{"formula": "Ti2SO2", "sg": "C2", "xc": "GGA-PBEsol", "remark": "doubtful: the cell and its end members may not have kept one structure", "ΔH_mix relative to Ti₂O₃ (Immm) and Ti₂S₃ (Immm) [meV atom⁻¹]": 190.7}